DFT results

[DFT-LDA] trigonal CdCu3S4 in P3m1: incompressibility = 95 GPa